Relaxed structures from a DFT study of these cases:
- bis(acetylacetonato)dicarbonylruthenium adsorbed on bare Co(0001)
- the reaction Ru(acac)2(CO)2 → C12H13O6Ru* + H* (by C-H scission; Ru(acac)2(CO)2 = bis(acetylacetonato)dicarbonylruthenium) on bare Co(0001)
- the reaction Ru(acac)2(CO)2 → Ru(acac)(CO)2* + acac* (Ru(acac)2(CO)2 = bis(acetylacetonato)dicarbonylruthenium) on bare Co(0001)
- the reaction Ru(acac)2(CO)2 → Ru(acac)2(CO)* + CO* (Ru(acac)2(CO)2 = bis(acetylacetonato)dicarbonylruthenium) on bare Co(0001)

They can include metastable forms and reference structures, such as a clean host or a free molecule. Learned potentials proposed many of the starting structures, and made any amorphous part.

A slab (C12Co112H14O6Ru, net moment 200 μB), relaxed in r2SCAN+rVV10 with the first 56 atoms held:
145
Lattice="13.0347 0 0 -6.5174 11.2884 0 0 0 27.5" pbc="T T F"
Co 3.724 0.538 6
Co 10.242 0.538 6
Co -0.466 1.344 6
Co 6.052 1.344 6
Co 1.862 2.15 6
Co 8.38 2.15 6
Co 4.19 2.956 6
Co 10.707 2.956 6
Co 0 3.763 6
Co 6.517 3.763 6
Co 2.328 4.569 6
Co 8.845 4.569 6
Co -1.862 5.375 6
Co 4.655 5.375 6
Co 0.466 6.182 6
Co 6.983 6.182 6
Co -3.724 6.988 6
Co 2.793 6.988 6
Co -1.397 7.794 6
Co 5.121 7.794 6
Co 0.931 8.601 6
Co 7.448 8.601 6
Co -3.259 9.407 6
Co 3.259 9.407 6
Co -0.931 10.213 6
Co 5.586 10.213 6
Co -5.121 11.02 6
Co 1.397 11.02 6
Co 5.121 0.269 8.001
Co 11.638 0.269 8.001
Co 0.931 1.075 8.001
Co 7.448 1.075 8.001
Co 3.259 1.881 8.001
Co 9.776 1.881 8.001
Co -0.931 2.688 8.001
Co 5.586 2.688 8.001
Co 1.397 3.494 8.001
Co 7.914 3.494 8.001
Co 3.724 4.3 8.001
Co 10.242 4.3 8.001
Co -0.466 5.107 8.001
Co 6.052 5.107 8.001
Co 1.862 5.913 8.001
Co 8.38 5.913 8.001
Co -2.328 6.719 8.001
Co 4.19 6.719 8.001
Co 0 7.526 8.001
Co 6.517 7.526 8.001
Co -4.19 8.332 8.001
Co 2.328 8.332 8.001
Co -1.862 9.138 8.001
Co 4.655 9.138 8.001
Co 0.466 9.945 8.001
Co 6.983 9.945 8.001
Co -3.724 10.751 8.001
Co 2.793 10.751 8.001
Co 10.237 0.535 10.044
Co -0.467 1.346 10.048
Co 1.866 2.146 10.045
Co 8.378 2.146 10.043
Co 6.519 3.765 10.045
Co 2.334 4.571 10.047
Co 4.655 5.378 10.05
Co 5.121 7.798 10.046
Co 7.446 8.609 10.045
Co -3.256 9.412 10.049
Co 5.584 10.218 10.05
Co 3.727 0.539 10.051
Co 6.05 1.349 10.053
Co 4.19 2.958 10.062
Co 10.701 2.975 10.095
Co 0 3.766 10.064
Co 8.869 4.569 10.101
Co 0.453 6.172 10.077
Co 6.988 6.18 10.05
Co -3.723 6.985 10.063
Co 2.787 6.997 10.053
Co -1.4 7.781 10.074
Co 0.921 8.589 10.127
Co 3.25 9.394 10.074
Co -0.923 10.21 10.054
Co -5.119 11.02 10.057
Co 1.384 11.008 10.073
Co -1.866 5.36 10.152
Co 5.123 0.282 11.974
Co 11.642 0.265 11.968
Co 0.938 1.067 11.967
Co 7.44 1.094 11.968
Co 3.265 1.88 11.984
Co 9.755 1.87 11.969
Co -0.933 2.653 11.969
Co 5.578 2.69 11.984
Co 1.438 3.471 11.95
Co 7.887 3.473 11.964
Co 3.736 4.306 11.984
Co -0.395 5.061 12.05
Co 6.039 5.099 11.961
Co 1.912 5.916 11.957
Co 8.336 5.908 11.991
Co 4.2 6.727 11.973
Co -2.373 6.769 12.015
Co 6.505 7.533 11.954
Co -4.213 8.371 11.952
Co 4.676 9.144 11.971
Co -1.863 9.184 11.963
Co 6.982 9.956 11.982
Co -3.716 10.77 11.981
Co 2.81 10.768 11.963
Co -0.038 7.468 12.076
Co 2.369 8.343 12.08
Co 0.47 9.992 12.08
Co 10.215 4.27 12.219
C 0.595 8.232 13.546
O 1.353 9.161 13.878
O -2.518 6.791 13.996
O -0.285 5.034 14.099
C -3.222 5.661 14.149
H 7.836 6.578 14.11
C -1.223 4.116 14.28
C 10.423 4.39 14.325
H 0.23 2.531 14.459
H 9.794 3.602 14.721
C 8.437 5.875 14.711
H 11.591 2.021 14.8
H 7.881 4.946 14.826
Ru -0.534 7.012 14.77
C -0.727 2.837 14.887
O -1.179 8.864 15.305
H -3.233 10.588 15.299
H 8.563 6.365 15.685
C 1.051 7.006 15.68
H -0.556 3.055 15.949
H -1.785 11.185 16.086
C -2.062 9.075 16.197
C -2.603 10.472 16.188
O 2.029 6.957 16.283
O -1.472 6.138 16.403
C -2.546 8.143 17.126
H -3.194 10.696 17.073
C -2.217 6.788 17.209
H 9.74 5.085 17.897
H -3.246 8.517 17.86
C -2.789 5.955 18.321
H -1.972 5.579 18.939
H -3.483 6.514 18.944

A slab (C12Co112H14O6Ru, net moment 199.6 μB), relaxed in r2SCAN+rVV10 with the first 56 atoms held:
145
Lattice="13.0347 0 0 -6.5174 11.2884 0 0 0 27.5" pbc="T T F"
Co 3.724 0.538 6
Co 10.242 0.538 6
Co -0.466 1.344 6
Co 6.052 1.344 6
Co 1.862 2.15 6
Co 8.38 2.15 6
Co 4.19 2.956 6
Co 10.707 2.956 6
Co 0 3.763 6
Co 6.517 3.763 6
Co 2.328 4.569 6
Co 8.845 4.569 6
Co -1.862 5.375 6
Co 4.655 5.375 6
Co 0.466 6.182 6
Co 6.983 6.182 6
Co -3.724 6.988 6
Co 2.793 6.988 6
Co -1.397 7.794 6
Co 5.121 7.794 6
Co 0.931 8.601 6
Co 7.448 8.601 6
Co -3.259 9.407 6
Co 3.259 9.407 6
Co -0.931 10.213 6
Co 5.586 10.213 6
Co -5.121 11.02 6
Co 1.397 11.02 6
Co 5.121 0.269 8.001
Co 11.638 0.269 8.001
Co 0.931 1.075 8.001
Co 7.448 1.075 8.001
Co 3.259 1.881 8.001
Co 9.776 1.881 8.001
Co -0.931 2.688 8.001
Co 5.586 2.688 8.001
Co 1.397 3.494 8.001
Co 7.914 3.494 8.001
Co 3.724 4.3 8.001
Co 10.242 4.3 8.001
Co -0.466 5.107 8.001
Co 6.052 5.107 8.001
Co 1.862 5.913 8.001
Co 8.38 5.913 8.001
Co -2.328 6.719 8.001
Co 4.19 6.719 8.001
Co 0 7.526 8.001
Co 6.517 7.526 8.001
Co -4.19 8.332 8.001
Co 2.328 8.332 8.001
Co -1.862 9.138 8.001
Co 4.655 9.138 8.001
Co 0.466 9.945 8.001
Co 6.983 9.945 8.001
Co -3.724 10.751 8.001
Co 2.793 10.751 8.001
Co 8.386 2.155 10.037
Co 10.719 2.959 10.048
Co 6.513 3.756 10.037
Co 8.842 4.575 10.041
Co -1.87 5.379 10.043
Co 0.472 6.182 10.042
Co -1.396 7.788 10.049
Co 5.119 7.791 10.042
Co -0.935 10.212 10.045
Co 1.396 11.023 10.037
Co 3.738 0.516 10.08
Co 10.255 0.532 10.072
Co -0.483 1.324 10.129
Co 6.044 1.351 10.084
Co 1.861 2.138 10.071
Co 4.19 2.973 10.107
Co -0.002 3.759 10.066
Co 2.343 4.554 10.087
Co 4.641 5.359 10.073
Co 6.976 6.178 10.052
Co -3.736 7.002 10.079
Co 2.794 6.985 10.054
Co 0.932 8.599 10.054
Co 7.454 8.593 10.069
Co -3.274 9.394 10.082
Co 3.255 9.401 10.055
Co 5.577 10.225 10.066
Co -5.123 11.023 10.053
Co -0.471 5.161 11.945
Co 6.949 9.948 11.944
Co 7.487 1.068 11.956
Co 3.293 1.824 11.984
Co 9.769 1.887 11.953
Co 1.383 3.523 11.996
Co 7.919 3.495 11.959
Co 10.231 4.317 11.961
Co 6.058 5.111 11.955
Co 1.868 5.914 11.976
Co 8.371 5.902 11.975
Co -2.327 6.716 11.97
Co 4.18 6.702 11.973
Co 0.004 7.543 11.975
Co 6.487 7.515 11.969
Co 2.326 8.323 11.984
Co -1.829 9.147 11.956
Co 4.642 9.119 11.973
Co 0.468 9.948 11.969
Co -3.775 10.709 12.048
Co 2.779 10.731 11.965
Co 11.59 0.227 12.141
Co 5.173 0.274 12.054
Co 0.966 1.097 12.071
Co -0.994 2.717 12.062
Co 5.636 2.717 12.061
Co -4.207 8.298 12.097
Co 3.725 4.286 12.169
O 0.34 2.379 13.52
O 4.365 1.237 13.647
C -3.864 9.946 13.749
C 5.085 2.406 13.979
C -0.87 2.234 14.07
C 11.667 0.869 14.208
C 4.251 3.604 14.184
O -3.947 8.829 14.207
Ru 2.577 0.543 14.408
H 10.628 0.819 14.53
H 4.84 4.479 14.455
H 6.789 1.278 14.664
H -1.022 4.295 14.667
C 5.953 11.129 14.818
C 3 3.564 14.901
C 6.182 2.132 14.975
C -1.309 3.303 15.022
H 4.216 9.837 14.975
H 6.829 3.003 15.078
H 3.005 5.723 15.084
H 5.794 9.018 15.116
O -5.846 11.161 15.05
O 2.336 2.531 15.175
H 10.645 3.278 15.164
H 1.405 4.956 15.176
C 2.456 4.856 15.448
C 5.232 9.92 15.36
H 5.737 1.908 15.955
H -0.824 3.119 15.99
C -3.162 11.185 15.953
H 2.51 4.815 16.54
H 5.2 10.005 16.451
O -2.615 10.718 16.85

A slab (C12Co112H14O6Ru, net moment 200.2 μB), relaxed in r2SCAN+rVV10 with the first 56 atoms held:
145
Lattice="13.0347 0 0 -6.5174 11.2884 0 0 0 27.5" pbc="T T F"
Co 3.724 0.538 6
Co 10.242 0.538 6
Co -0.466 1.344 6
Co 6.052 1.344 6
Co 1.862 2.15 6
Co 8.38 2.15 6
Co 4.19 2.956 6
Co 10.707 2.956 6
Co 0 3.763 6
Co 6.517 3.763 6
Co 2.328 4.569 6
Co 8.845 4.569 6
Co -1.862 5.375 6
Co 4.655 5.375 6
Co 0.466 6.182 6
Co 6.983 6.182 6
Co -3.724 6.988 6
Co 2.793 6.988 6
Co -1.397 7.794 6
Co 5.121 7.794 6
Co 0.931 8.601 6
Co 7.448 8.601 6
Co -3.259 9.407 6
Co 3.259 9.407 6
Co -0.931 10.213 6
Co 5.586 10.213 6
Co -5.121 11.02 6
Co 1.397 11.02 6
Co 5.121 0.269 8.001
Co 11.638 0.269 8.001
Co 0.931 1.075 8.001
Co 7.448 1.075 8.001
Co 3.259 1.881 8.001
Co 9.776 1.881 8.001
Co -0.931 2.688 8.001
Co 5.586 2.688 8.001
Co 1.397 3.494 8.001
Co 7.914 3.494 8.001
Co 3.724 4.3 8.001
Co 10.242 4.3 8.001
Co -0.466 5.107 8.001
Co 6.052 5.107 8.001
Co 1.862 5.913 8.001
Co 8.38 5.913 8.001
Co -2.328 6.719 8.001
Co 4.19 6.719 8.001
Co 0 7.526 8.001
Co 6.517 7.526 8.001
Co -4.19 8.332 8.001
Co 2.328 8.332 8.001
Co -1.862 9.138 8.001
Co 4.655 9.138 8.001
Co 0.466 9.945 8.001
Co 6.983 9.945 8.001
Co -3.724 10.751 8.001
Co 2.793 10.751 8.001
Co 3.72 0.538 10.06
Co 10.239 0.537 10.059
Co -0.468 1.343 10.062
Co 6.049 1.344 10.061
Co 1.858 2.149 10.065
Co 8.376 2.148 10.061
Co 4.186 2.955 10.064
Co 10.704 2.957 10.063
Co -0.003 3.761 10.062
Co 6.513 3.762 10.062
Co 2.324 4.566 10.064
Co 8.842 4.568 10.062
Co -1.867 5.377 10.07
Co 4.652 5.373 10.062
Co 0.462 6.179 10.06
Co 6.979 6.18 10.062
Co -3.725 6.987 10.069
Co 2.789 6.985 10.059
Co -1.404 7.791 10.071
Co 5.117 7.795 10.067
Co 0.928 8.599 10.056
Co 7.447 8.599 10.063
Co -3.261 9.406 10.066
Co 3.259 9.405 10.065
Co -0.936 10.211 10.062
Co 5.581 10.21 10.067
Co -5.125 11.019 10.062
Co 1.394 11.019 10.059
Co 5.121 0.275 11.98
Co 11.636 0.274 11.984
Co 0.927 1.077 11.991
Co 7.446 1.076 11.988
Co 3.256 1.881 11.989
Co 9.773 1.876 11.985
Co -0.933 2.688 11.988
Co 5.583 2.686 11.99
Co 1.394 3.493 11.99
Co 7.909 3.49 11.981
Co 3.719 4.296 11.989
Co 10.238 4.293 11.99
Co -0.464 5.105 11.986
Co 6.047 5.102 11.989
Co 1.859 5.911 11.987
Co 8.373 5.909 11.981
Co -2.334 6.719 12.011
Co 4.183 6.711 11.979
Co 0.003 7.52 11.978
Co 6.516 7.52 11.986
Co -4.197 8.332 11.99
Co 2.318 8.33 11.978
Co -1.858 9.144 11.993
Co 4.651 9.136 12.003
Co 0.469 9.947 11.979
Co 6.984 9.95 11.984
Co -3.728 10.756 11.983
Co 2.788 10.753 11.981
H 4.965 8.575 14.189
H -1.093 8.747 14.495
H 10.444 4.413 14.648
H -2.263 10.086 14.694
H 8.688 4.15 14.811
H -1.915 6.602 14.774
H 4.061 9.921 14.966
C 4.577 8.978 15.138
C -1.794 9.227 15.183
C 9.589 4.505 15.321
C -2.764 6.919 15.369
H 3.86 8.238 15.506
C -2.852 8.287 15.677
C 9.377 5.917 15.784
H -1.235 9.616 16.039
O 6.527 8.113 16.094
C 5.716 9.094 16.105
H 9.741 3.86 16.189
O -3.759 8.835 16.375
O 8.379 6.059 16.558
H 5.054 10.998 16.749
C 5.785 10.222 16.927
Ru 7.945 7.798 17.57
C 6.714 10.457 17.949
H 1.048 1.089 18.241
O -5.446 9.642 18.384
H 12.326 1.062 18.459
C 0.21 0.506 18.631
C 6.679 6.957 18.636
C -3.785 7.461 18.849
O 5.892 6.439 19.288
O -2.987 7.254 19.645
H 0.375 0.374 19.7

A slab (C12Co112H14O6Ru, net moment 199.7 μB), relaxed in r2SCAN+rVV10 with the first 56 atoms held:
145
Lattice="13.0347 0 0 -6.5174 11.2884 0 0 0 27.5" pbc="T T F"
Co 3.724 0.538 6
Co 10.242 0.538 6
Co -0.466 1.344 6
Co 6.052 1.344 6
Co 1.862 2.15 6
Co 8.38 2.15 6
Co 4.19 2.956 6
Co 10.707 2.956 6
Co 0 3.763 6
Co 6.517 3.763 6
Co 2.328 4.569 6
Co 8.845 4.569 6
Co -1.862 5.375 6
Co 4.655 5.375 6
Co 0.466 6.182 6
Co 6.983 6.182 6
Co -3.724 6.988 6
Co 2.793 6.988 6
Co -1.397 7.794 6
Co 5.121 7.794 6
Co 0.931 8.601 6
Co 7.448 8.601 6
Co -3.259 9.407 6
Co 3.259 9.407 6
Co -0.931 10.213 6
Co 5.586 10.213 6
Co -5.121 11.02 6
Co 1.397 11.02 6
Co 5.121 0.269 8.001
Co 11.638 0.269 8.001
Co 0.931 1.075 8.001
Co 7.448 1.075 8.001
Co 3.259 1.881 8.001
Co 9.776 1.881 8.001
Co -0.931 2.688 8.001
Co 5.586 2.688 8.001
Co 1.397 3.494 8.001
Co 7.914 3.494 8.001
Co 3.724 4.3 8.001
Co 10.242 4.3 8.001
Co -0.466 5.107 8.001
Co 6.052 5.107 8.001
Co 1.862 5.913 8.001
Co 8.38 5.913 8.001
Co -2.328 6.719 8.001
Co 4.19 6.719 8.001
Co 0 7.526 8.001
Co 6.517 7.526 8.001
Co -4.19 8.332 8.001
Co 2.328 8.332 8.001
Co -1.862 9.138 8.001
Co 4.655 9.138 8.001
Co 0.466 9.945 8.001
Co 6.983 9.945 8.001
Co -3.724 10.751 8.001
Co 2.793 10.751 8.001
Co 3.722 0.535 10.037
Co 6.045 1.35 10.042
Co 8.376 2.149 10.039
Co 4.184 2.962 10.049
Co 10.716 2.95 10.033
Co 6.51 3.757 10.049
Co 2.324 4.568 10.042
Co -1.862 5.371 10.049
Co 0.458 6.174 10.049
Co -1.404 7.796 10.031
Co -0.926 10.217 10.038
Co 1.404 11.015 10.039
Co 10.238 0.525 10.06
Co -0.45 1.319 10.079
Co 1.85 2.134 10.07
Co 0.001 3.756 10.052
Co 8.847 4.572 10.071
Co 4.646 5.391 10.059
Co 7.001 6.164 10.06
Co -3.737 6.981 10.069
Co 2.783 7.006 10.102
Co 5.117 7.785 10.08
Co 0.943 8.591 10.069
Co 7.465 8.588 10.067
Co -3.266 9.416 10.078
Co 5.59 10.184 10.064
Co -5.115 11.04 10.101
Co 3.251 9.383 10.168
Co 9.775 1.938 11.935
Co 5.128 0.278 11.959
Co 11.635 0.28 11.981
Co 7.43 1.09 11.952
Co 3.266 1.898 11.953
Co -0.919 2.682 11.965
Co 5.572 2.69 11.977
Co 1.391 3.475 11.97
Co 7.904 3.478 11.962
Co 3.699 4.304 11.972
Co 10.259 4.302 11.968
Co -0.473 5.089 11.979
Co 6.005 5.075 11.959
Co 1.825 5.882 11.971
Co -2.326 6.714 11.964
Co 4.153 6.738 12.045
Co -0.029 7.499 11.962
Co 6.516 7.461 11.985
Co -4.119 8.364 12.048
Co -1.825 9.129 11.952
Co 0.448 9.947 11.958
Co 7.042 9.881 11.981
Co -3.669 10.802 12.048
Co 2.71 10.798 12.049
Co 8.412 5.877 12.073
Co 0.927 1.056 12.165
Co 2.215 8.285 12.2
Co 4.687 9.139 12.185
O 4.078 10.598 13.504
C 7.101 6.835 13.674
O -4.844 9.357 13.71
O 4.337 7.862 13.814
C -4.214 10.57 13.998
O 7.727 5.895 14.127
C 2.871 10.485 14.072
C 1.392 0.423 14.206
C 3.021 7.935 14.179
C 2.313 9.159 14.212
Ru 6.378 8.572 14.302
H 1.927 1.33 14.482
H 9.32 1.259 14.646
H 2.887 5.831 14.596
H 1.345 9.124 14.7
H -2.415 9.586 14.663
H -0.841 2.176 14.756
C 0.157 0.292 14.941
H 4.027 0.029 15.045
C 8.972 0.289 15.006
C 2.548 6.781 15.015
C -3.075 10.4 14.973
H 7.888 0.321 15.111
H 1.461 6.768 15.093
O 6.044 10.513 15.155
C -0.429 1.541 15.547
H 9.414 0.101 15.992
H 2.975 6.878 16.021
C 6.629 7.871 16.005
H -3.484 10.163 15.966
H 0.336 2.124 16.062
H 11.808 1.275 16.236
O 6.787 7.374 17.03

A slab (C12Co112H14O6Ru, net moment 200.2 μB), relaxed in r2SCAN+rVV10 with the first 56 atoms held:
145
Lattice="13.0347 0 0 -6.5174 11.2884 0 0 0 27.5" pbc="T T F"
Co 3.724 0.538 6
Co 10.242 0.538 6
Co -0.466 1.344 6
Co 6.052 1.344 6
Co 1.862 2.15 6
Co 8.38 2.15 6
Co 4.19 2.956 6
Co 10.707 2.956 6
Co 0 3.763 6
Co 6.517 3.763 6
Co 2.328 4.569 6
Co 8.845 4.569 6
Co -1.862 5.375 6
Co 4.655 5.375 6
Co 0.466 6.182 6
Co 6.983 6.182 6
Co -3.724 6.988 6
Co 2.793 6.988 6
Co -1.397 7.794 6
Co 5.121 7.794 6
Co 0.931 8.601 6
Co 7.448 8.601 6
Co -3.259 9.407 6
Co 3.259 9.407 6
Co -0.931 10.213 6
Co 5.586 10.213 6
Co -5.121 11.02 6
Co 1.397 11.02 6
Co 5.121 0.269 8.001
Co 11.638 0.269 8.001
Co 0.931 1.075 8.001
Co 7.448 1.075 8.001
Co 3.259 1.881 8.001
Co 9.776 1.881 8.001
Co -0.931 2.688 8.001
Co 5.586 2.688 8.001
Co 1.397 3.494 8.001
Co 7.914 3.494 8.001
Co 3.724 4.3 8.001
Co 10.242 4.3 8.001
Co -0.466 5.107 8.001
Co 6.052 5.107 8.001
Co 1.862 5.913 8.001
Co 8.38 5.913 8.001
Co -2.328 6.719 8.001
Co 4.19 6.719 8.001
Co 0 7.526 8.001
Co 6.517 7.526 8.001
Co -4.19 8.332 8.001
Co 2.328 8.332 8.001
Co -1.862 9.138 8.001
Co 4.655 9.138 8.001
Co 0.466 9.945 8.001
Co 6.983 9.945 8.001
Co -3.724 10.751 8.001
Co 2.793 10.751 8.001
Co 3.725 0.536 10.073
Co 10.239 0.535 10.06
Co -0.469 1.341 10.06
Co 6.046 1.338 10.074
Co 8.374 2.147 10.062
Co 1.859 2.15 10.07
Co 4.186 2.955 10.062
Co 10.703 2.955 10.058
Co 0 3.76 10.064
Co 6.513 3.761 10.059
Co 2.323 4.565 10.066
Co 8.842 4.568 10.062
Co -1.867 5.373 10.059
Co 4.652 5.374 10.063
Co 0.462 6.181 10.058
Co 6.979 6.18 10.064
Co -3.729 6.986 10.06
Co 2.791 6.987 10.062
Co -1.401 7.794 10.061
Co 5.117 7.792 10.065
Co 0.928 8.599 10.059
Co 7.444 8.599 10.062
Co -3.262 9.405 10.062
Co 3.256 9.405 10.063
Co -0.938 10.214 10.072
Co 5.583 10.211 10.063
Co -5.124 11.018 10.061
Co 1.393 11.02 10.062
Co 5.12 0.263 12.024
Co 11.634 0.267 11.986
Co 0.927 1.068 11.985
Co 7.453 1.077 11.991
Co 3.258 1.877 11.991
Co 9.777 1.882 11.98
Co -0.939 2.685 11.978
Co 5.582 2.693 11.981
Co 1.391 3.495 12.002
Co 7.914 3.498 11.98
Co 3.727 4.305 11.984
Co 10.238 4.298 11.988
Co -0.473 5.11 11.977
Co 6.052 5.107 11.988
Co 1.861 5.918 11.98
Co 8.377 5.913 11.989
Co -2.333 6.713 11.982
Co 4.188 6.719 11.991
Co 0 7.521 11.983
Co 6.513 7.523 11.99
Co -4.198 8.327 11.981
Co 2.326 8.331 11.989
Co -1.866 9.129 11.988
Co 4.653 9.137 11.99
Co 0.469 9.937 11.979
Co 6.977 9.94 11.988
Co -3.733 10.746 11.985
Co 2.795 10.746 11.985
H 1.386 3.123 14.218
H 7.746 0.984 14.487
H -1.706 8.767 14.598
H -0.309 10.574 14.733
H 7.142 2.647 14.761
H 1.043 4.754 14.898
H -3.432 9.134 14.854
C 1.14 3.694 15.128
C 7.289 1.662 15.214
C -2.443 9.123 15.322
C -0.958 11.142 15.389
H 0.174 3.311 15.471
C 5.984 1.145 15.74
C -2.122 10.495 15.839
H 7.982 1.793 16.049
O 2.559 2.188 16.207
C 2.191 3.405 16.158
H -2.493 8.422 16.158
O 5.367 1.949 16.504
H 2.277 5.437 16.737
O -2.963 10.935 16.682
C 2.651 4.449 16.964
Ru 3.763 1.42 17.699
C 3.552 4.347 18.032
H 3.443 6.471 18.416
O 4.052 3.279 18.508
H 5.066 5.759 18.494
C 4.011 5.597 18.725
C 2.294 1.056 18.776
C 4.885 0.652 18.967
O 1.386 0.833 19.439
O 5.581 0.179 19.744
H 3.934 5.466 19.805

A slab (C12Co112H14O6Ru, net moment 200 μB), relaxed in r2SCAN+rVV10 with the first 56 atoms held:
145
Lattice="13.0347 0 0 -6.5174 11.2884 0 0 0 27.5" pbc="T T F"
Co 3.724 0.538 6
Co 10.242 0.538 6
Co -0.466 1.344 6
Co 6.052 1.344 6
Co 1.862 2.15 6
Co 8.38 2.15 6
Co 4.19 2.956 6
Co 10.707 2.956 6
Co 0 3.763 6
Co 6.517 3.763 6
Co 2.328 4.569 6
Co 8.845 4.569 6
Co -1.862 5.375 6
Co 4.655 5.375 6
Co 0.466 6.182 6
Co 6.983 6.182 6
Co -3.724 6.988 6
Co 2.793 6.988 6
Co -1.397 7.794 6
Co 5.121 7.794 6
Co 0.931 8.601 6
Co 7.448 8.601 6
Co -3.259 9.407 6
Co 3.259 9.407 6
Co -0.931 10.213 6
Co 5.586 10.213 6
Co -5.121 11.02 6
Co 1.397 11.02 6
Co 5.121 0.269 8.001
Co 11.638 0.269 8.001
Co 0.931 1.075 8.001
Co 7.448 1.075 8.001
Co 3.259 1.881 8.001
Co 9.776 1.881 8.001
Co -0.931 2.688 8.001
Co 5.586 2.688 8.001
Co 1.397 3.494 8.001
Co 7.914 3.494 8.001
Co 3.724 4.3 8.001
Co 10.242 4.3 8.001
Co -0.466 5.107 8.001
Co 6.052 5.107 8.001
Co 1.862 5.913 8.001
Co 8.38 5.913 8.001
Co -2.328 6.719 8.001
Co 4.19 6.719 8.001
Co 0 7.526 8.001
Co 6.517 7.526 8.001
Co -4.19 8.332 8.001
Co 2.328 8.332 8.001
Co -1.862 9.138 8.001
Co 4.655 9.138 8.001
Co 0.466 9.945 8.001
Co 6.983 9.945 8.001
Co -3.724 10.751 8.001
Co 2.793 10.751 8.001
Co 10.237 0.535 10.044
Co -0.468 1.347 10.048
Co 1.867 2.146 10.045
Co 8.378 2.146 10.043
Co 6.519 3.765 10.045
Co 2.334 4.571 10.047
Co 6.988 6.18 10.049
Co 5.121 7.798 10.047
Co 7.446 8.609 10.045
Co -3.256 9.412 10.049
Co 5.584 10.218 10.049
Co 3.727 0.539 10.052
Co 6.05 1.35 10.053
Co 4.19 2.958 10.062
Co 10.701 2.975 10.095
Co 0 3.766 10.064
Co 8.868 4.568 10.1
Co 4.655 5.378 10.05
Co 0.453 6.172 10.076
Co -3.723 6.986 10.062
Co 2.788 6.997 10.053
Co -1.4 7.781 10.074
Co 0.921 8.589 10.128
Co 3.25 9.394 10.074
Co -0.922 10.21 10.054
Co -5.119 11.02 10.057
Co 1.384 11.008 10.073
Co -1.867 5.361 10.154
Co 5.123 0.282 11.974
Co 11.642 0.265 11.967
Co 0.938 1.067 11.966
Co 7.44 1.094 11.968
Co 3.265 1.881 11.984
Co 9.755 1.869 11.969
Co -0.933 2.653 11.971
Co 5.578 2.69 11.984
Co 1.438 3.472 11.95
Co 7.888 3.474 11.964
Co 3.736 4.307 11.984
Co -0.397 5.062 12.048
Co 6.04 5.099 11.962
Co 1.911 5.916 11.957
Co 8.338 5.908 11.987
Co 4.2 6.727 11.974
Co -2.374 6.771 12.018
Co 6.506 7.533 11.954
Co -4.213 8.371 11.952
Co 4.676 9.144 11.971
Co -1.863 9.184 11.963
Co 6.982 9.956 11.981
Co -3.716 10.77 11.981
Co 2.81 10.768 11.963
Co -0.038 7.467 12.076
Co 2.369 8.344 12.079
Co 0.47 9.991 12.081
Co 10.214 4.271 12.222
C 0.597 8.23 13.547
O 1.353 9.16 13.88
O -2.514 6.8 14.002
O -0.296 5.025 14.09
H 7.849 6.626 14.143
C -3.226 5.678 14.159
C -1.242 4.113 14.272
C 10.407 4.401 14.327
H 0.188 2.502 14.43
H 9.772 3.617 14.723
C 8.437 5.902 14.729
H 11.547 2.028 14.817
H 7.867 4.979 14.826
Ru -0.525 7.002 14.77
C -0.753 2.831 14.878
O -1.154 8.855 15.324
H -3.182 10.601 15.348
H 8.574 6.367 15.714
C 1.068 6.982 15.666
H -0.55 3.056 15.933
H -1.73 11.174 16.145
C -2.025 9.066 16.228
C -2.555 10.467 16.237
O 2.051 6.925 16.26
O -1.455 6.125 16.404
H -3.145 10.684 17.124
C -2.187 6.773 17.224
C -2.506 8.131 17.156
H 9.74 5.086 17.904
H -3.195 8.504 17.901
C -2.755 5.934 18.333
H -1.934 5.522 18.923
H -3.419 6.498 18.983
